Calculated properties

Nb6InSn (space group P-4m2, No. 115), 2/2 superlattice by r²SCAN => formation energy -0.14 eV per atom